DFT results

rhombohedral AlB2P3 (R32) by PBE → ΔEf 0.10 eV/atom
tetragonal LaAlGe (lanthanum aluminum germanide) (I4_1md) by PBE → ΔEf -0.72 eV/atom
monoclinic MnPSe3 (manganese phosphorus triselenide) (C2/m) by rev-vdW-DF2 → ΔEf -0.21 eV/atom
orthorhombic Zr2HfBa3O9 (Cmmm) by PBEsol → ΔEf -3.43 eV/atom